{"compound": "CsCo2Se2", "space_group": "I4/mmm", "system": "Br substituting for Se, 1 in 10", "method": "DFT (PBEsol)", "electronic density of states near the Fermi level (within about 0.4 eV) [states/eV per atom]": 0.855, "spin polarisation of the electronic states near the Fermi level [%]": 13.15, "M_tot per cell [μ_B]": 9.84, "highest spin magnetic moment among all atomic sites [μ_B]": 1.212}
{"compound": "Ni2Pt2W", "space_group": "C2/m", "system": "neutral missing Ni atom (VNi), supercell size: 30 atoms", "method": "HSEsol", "electronic density of states near the Fermi level (within about 0.4 eV) [states/eV per atom]": 0.502}